Simulation summary

Ba3 Co1 O9 V2 (P-3m1, No. 164) by HSE -> calculated Eg 1.69 eV
Ga1 N1 Si1 Sr2 (P21/m, No. 11) by SOGGA11 -> ΔHf -0.50 eV atom⁻¹